Simulation summary

With transition-state theory on r2SCAN+rVV10, we obtain for the reaction O-H* + BCl3 → O-BCl2* + HCl (first ligand exchange) on silanol-terminated SiO$_2$(101) in the α-cristobalite structure, α$_{OH}$ = 4.9 OH/nm² (single silanols only) (1.63 nm² cell) (remark: this method missed its lab check on barriers; a lower path may exist; other bonds change too) a log10(k/s⁻¹) from the adsorbed state at 300 °C of 9.2 and a log10(k/s⁻¹) from the adsorbed state at 400 °C of 9.7.
Calculations on the etch step (*N)2(*NH)Si(NH2) + HCl(g) → (*N)2(*NH)SiCl + NH3(g) (HCl replacing NH2) on β-Si$_3$N$_4$(0001) surface with 6.0 NH$_2$ and 6.0 NH groups per nm² (1.50 nm² cell) with transition-state theory on RPBE//r2SCAN+rVV10 (remark: r2SCAN+rVV10 missed its lab check on barriers; a higher saddle may lie on the way; the saddle covers only a later part of the step; this method's largest rise lies between other states) yield a log10(k/s⁻¹) from the adsorbed state at 25 °C of -18.5, a log10(k/s⁻¹) from the adsorbed state at 250 °C of -4.9 and a log10(k/s⁻¹) from the adsorbed state at 600 °C of 2.3.